DFT results

[r²SCAN] Hf3C2O (space group P-3m1): magnetization M = 0.00 μ_B/atom
[r²SCAN] NdPd3Si2 (space group #12) (remark: 4f moments left out): magnetization M = 0.00 μ_B/atom
[r2SCAN+rVV10] MgZnSnO4 (space group Imma): magnetization M = 0.00 μ_B/atom
[r2SCAN+rVV10] PtTi3 (space group #223) (remark: the magnetic order is undecided): magnetization M = 0.12 μ_B/atom